formula, symmetry, theory, remark, energy of formation [eV per atom]
GaV5, "Cmmm, No. 65", PET-OMat-S (machine-learned potential), -, -0.12
B3PN2, "Cmcm, No. 63", rVV10, -, -0.64
CaMgBa2Se4, "P2/m, No. 10", r2SCAN+D3(BJ), doubtful: it includes the strain energy of another functional's geometry, -2.06
Ti3Si2, "P4/mbm, No. 127", DFT-r2SCAN, -, -0.81